rock-salt strontium monosulfide, +4.5% (111) biaxial strain, out-of-plane dimension fixed
functional: DFT (r2SCAN)
energy relative to the unstrained cell: 38.61 meV/atom
mean in-plane stress, positive in tension: 4.579 GPa

rock-salt scandium(III) nitride in Fm-3m, (001) in-plane biaxial strain of -3.6%
functional: DFT (r2SCAN)
energy relative to the unstrained cell: 49.77 meV/atom
mean in-plane stress, positive in tension: -21.25 GPa

metallic silver in Fm-3m, (001) in-plane biaxial strain of -1.5%
functional: EAM (force field)
energy relative to the unstrained cell: 2.087 meV/atom
mean in-plane stress, positive in tension: -1.364 GPa

3C-carborundum, +3% axial strain in the [111] direction
functional: GFN1-xTB (tight binding)
energy relative to the unstrained cell: 12.55 meV/atom
uniaxial stress, positive in tension: 11.77 GPa

ordered Mg0.5Zn0.5O in P-4m2, +1.6% (100) biaxial strain, out-of-plane dimension fixed
functional: rigid-ion Morse (force field)
energy relative to the unstrained cell: 5.581 meV/atom
mean in-plane stress, positive in tension: 4.543 GPa

GaBAs2 in R3m, (0001) in-plane biaxial strain of -2.25%
functional: revPBE
energy relative to the unstrained cell: 11.41 meV/atom
mean in-plane stress, positive in tension: -4.373 GPa

rhombohedral barium metatitanate, +3% axial strain in the [0001] direction
functional: DFT (PBEsol)
energy relative to the unstrained cell: 7.442 meV/atom
uniaxial stress, positive in tension: 6.307 GPa

SnSi3 in P3m1, -2.4% biaxial strain in the (0001) plane, other dimensions held
functional: GFN1-xTB (tight binding)
energy relative to the unstrained cell: 15.82 meV/atom
mean in-plane stress, positive in tension: -4.561 GPa

LaCo2B2 in I4/mmm, +2% axial strain in the [001] direction
functional: CHGNet 0.3.0 (machine-learned potential)
energy relative to the unstrained cell: 1.917 meV/atom
uniaxial stress, positive in tension: 2.403 GPa

c-boron nitride, uniaxially strained by +3.6% along [001], zero transverse strain
functional: DFT (r2SCAN)
energy relative to the unstrained cell: 18.70 meV/atom
uniaxial stress, positive in tension: 28.43 GPa

WC-type molybdenum monophosphide, uniaxially strained by +1.6% along [0001], zero transverse strain
functional: PET-OMAD-S (machine-learned potential)
energy relative to the unstrained cell: 4.704 meV/atom
uniaxial stress, positive in tension: 6.568 GPa

B2PSb in R3m, +1.5% axial strain in the [0001] direction
functional: PBE+D3
energy relative to the unstrained cell: 3.033 meV/atom
uniaxial stress, positive in tension: 4.415 GPa

rock-salt titanium(III) nitride, (110) in-plane biaxial strain of +0.5%
functional: SevenNet-0 (machine-learned potential)
energy relative to the unstrained cell: 0.753 meV/atom
mean in-plane stress, positive in tension: 2.499 GPa

cubic rhenium(VI) oxide in Pm-3m, (111) in-plane biaxial strain of -2%
functional: SevenNet-0 (machine-learned potential)
energy relative to the unstrained cell: 10.79 meV/atom
mean in-plane stress, positive in tension: -6.402 GPa

AlBAs2 in R3m, (0001) in-plane biaxial strain of -1.5%
functional: PET-OMAD-S (machine-learned potential)
energy relative to the unstrained cell: 4.508 meV/atom
mean in-plane stress, positive in tension: -2.720 GPa

GeSi3 in P-4m2, +2.4% biaxial strain in the (110) plane
functional: PET-OMAD-S (machine-learned potential)
energy relative to the unstrained cell: 9.400 meV/atom
mean in-plane stress, positive in tension: 2.945 GPa

zinc-blende SiGe in F-43m, -0.8% biaxial strain in the (001) plane
functional: DFT (PBEsol)
energy relative to the unstrained cell: 1.345 meV/atom
mean in-plane stress, positive in tension: -1.232 GPa

cubic boron monophosphide, -0.75% axial strain in the [111] direction
functional: MACE-MPA-0 (machine-learned potential)
energy relative to the unstrained cell: 0.694 meV/atom
uniaxial stress, positive in tension: -2.563 GPa

NaCl-type hafnium(IV) carbide, (001) in-plane biaxial strain of -1%
functional: PET-OMAD-S (machine-learned potential)
energy relative to the unstrained cell: 4.474 meV/atom
mean in-plane stress, positive in tension: -5.985 GPa

beta-strontium carbodiimide in R-3m, (0001) in-plane biaxial strain of -0.8%
functional: PET-OMAD-S (machine-learned potential)
energy relative to the unstrained cell: 0.593 meV/atom
mean in-plane stress, positive in tension: -0.720 GPa

lead(II) titanate in P4mm, (001) in-plane biaxial strain of +1.5%
functional: DFT (PBE)
remark: doubtful: it relaxed to a cell whose proportions differ from the given one's by over 8%
energy relative to the unstrained cell: 2.976 meV/atom
mean in-plane stress, positive in tension: 2.197 GPa

CsO in Immm, +2.4% biaxial strain in the (001) plane, other dimensions held
functional: BLYP+D3
energy relative to the unstrained cell: 4.614 meV/atom
mean in-plane stress, positive in tension: 1.031 GPa

AlBN2 in P3m1, (10-10) in-plane biaxial strain of +2.4%
functional: AM05
energy relative to the unstrained cell: 16.43 meV/atom
mean in-plane stress, positive in tension: 12.81 GPa

hcp elemental magnesium, (10-10) in-plane biaxial strain of +3%
functional: PET-OMAD-S (machine-learned potential)
energy relative to the unstrained cell: 8.019 meV/atom
mean in-plane stress, positive in tension: 1.919 GPa

wurtzite aluminium nitride, +1.2% axial strain in the [1-100] direction
functional: DFT (r2SCAN)
energy relative to the unstrained cell: 1.560 meV/atom
uniaxial stress, positive in tension: 4.209 GPa

antifluorite Rb2Te in Fm-3m, -3% uniaxial strain along [001], other dimensions held
functional: DFT (r2SCAN)
energy relative to the unstrained cell: 3.077 meV/atom
uniaxial stress, positive in tension: -0.622 GPa

CaGaSiH in P3m1, (0001) in-plane biaxial strain of -1.5%
functional: DFT (r2SCAN)
energy relative to the unstrained cell: 4.824 meV/atom
mean in-plane stress, positive in tension: -3.135 GPa

antifluorite disodium selenide, -1.5% axial strain in the [001] direction
functional: PET-OMAD-S (machine-learned potential)
energy relative to the unstrained cell: 0.664 meV/atom
uniaxial stress, positive in tension: -0.545 GPa

Na3As-type trilithium phosphide, (0001) in-plane biaxial strain of -1%
functional: PET-OMat-S (machine-learned potential)
energy relative to the unstrained cell: 1.131 meV/atom
mean in-plane stress, positive in tension: -1.262 GPa

rock-salt magnesium monosulfide in Fm-3m, uniaxially strained by +3% along [001], zero transverse strain
functional: DFT (r2SCAN)
energy relative to the unstrained cell: 6.660 meV/atom
uniaxial stress, positive in tension: 3.803 GPa

hcp Zn in P63/mmc, +4.5% biaxial strain in the (11-20) plane, other dimensions held
functional: DFT (PBEsol)
remark: doubtful
energy relative to the unstrained cell: 32.28 meV/atom

ordered In0.5Al0.5P0.5As0.5 in P3m1, (0001) in-plane biaxial strain of +0.75%
functional: AM05
energy relative to the unstrained cell: 1.201 meV/atom
mean in-plane stress, positive in tension: 1.088 GPa